At the r2SCAN+rVV10 level, the reaction [C6H6N]* + CoCp2 → C5H5* + [C6H6N]Co(C5H5)* (CoCp2 = bis(cyclopentadienyl)cobalt) at a full inhibitor layer of aniline (bound by aniline → C6H6N* + ½ H2; 1.9 per nm²) on clean (0001) surface of ruthenium (slab cell with a surface area of 1.57 nm²) shows a TS bond length of the reacting Co–N pair of 1.89 Å, a smallest of 5 reacting Co–C interatomic distances at the saddle point of 2.59 Å, a reacting Co-C distance at the transition state, longest of 5 of 4.64 Å and a TS bond length of the reacting C–Ru pair of 2.38 Å.